Calculated properties

When GaGeTe(0001) on top of La$_{2}$TiO$_{5}$(001) is calculated with r²SCAN+rVV10 with HSE06 band edges, the VBO (GaGeTe − La$_{2}$TiO$_{5}$) is 1.77 eV and the CBO (GaGeTe − La$_{2}$TiO$_{5}$) is -2.52 eV. We ran r²SCAN+rVV10 on the ThP(100)/TaN(11-20) [P-62m] interface and found that its minimum interfacial distance is 2.51 Å. When KSmS$_{2}$(10-14) on top of SrBi$_{2}$O$_{4}$(100) is calculated with r²SCAN+rVV10 with HSE06 band edges (remark: 4f levels left out), the VBO (KSmS$_{2}$ − SrBi$_{2}$O$_{4}$) is 0.57 eV and the CBO (KSmS$_{2}$ − SrBi$_{2}$O$_{4}$) is 0.13 eV. We ran r²SCAN+rVV10 on the N-terminated Ta$_{2}$N(−12−11) (ε-Fe2N type)–Sn(100) interface and found that its interface separation energy is 1.83 J/m2, its equilibrium contact angle is 0 degrees and its interface spacing is 1.80 Å. We ran r²SCAN+rVV10 with HSE06 band edges on a HfS$_{2}$/SbI$_{3}$ van der Waals heterostructure (remark: this method failed a lab check: barrier for holes) and found that its VBO (SbI$_{3}$ − HfS$_{2}$) is 0.414 eV. We ran r²SCAN with HSE06 band edges on the In$_{2}$AsP(110)/Ag interface (remark: this method failed a lab check: a barrier's change between two contacts on one III–V crystal; this method failed a lab check: a barrier's change between two nitrides or other such compounds on Si or Ge) and found that its electron Schottky barrier is 0.11 eV and its hole Schottky barrier is 0.64 eV. When the Zr(0001)/MgNb$_{2}$O$_{6}$(100) interface is calculated with r²SCAN+rVV10, the minimum interfacial distance is 1.96 Å and the interfacial dipole is 1.90 eV. When the triclinic HfZrO$_{4}$(001)/WSi$_{2}$(001) interface is calculated with r²SCAN+rVV10 (remark: this method missed its lab check), the out-of-plane static ε$_{r}$ of the film is 15.4. When interstitial sodium at the interface of germanium grown on (110)-oriented silicon (impurity sheet density 0.8×10¹⁴ cm⁻²) is calculated with DFT-r2SCAN, the dopant segregation energy (interface minus Si bulk) is -0.43 eV and the dopant segregation energy (interface minus Ge bulk) is -0.01 eV. We ran r²SCAN with HSE06 band edges on AuCu on Cd2SeTe(110) (remark: this method failed its lab check) and found that its electron Schottky barrier is -0.01 eV and its hole Schottky barrier is 1.11 eV. We ran r²SCAN+rVV10 on the NbRuSb(100)/Ba$_{5}$Sb$_{4}$(100) interface and found that its work of separation per unit area is 1.60 J/m2, its minimum interfacial distance is 2.76 Å and its interfacial dipole is 0.00 eV. We ran r²SCAN+rVV10 on the LaOF(101)/WSi$_{2}$(110) interface (remark: this method missed its lab check) and found that its out-of-plane static dielectric constant of the film material (bulk value) is 13.5 and its bulk ε$_{∞}$,zz of the film material (z along the film normal) is 3.42.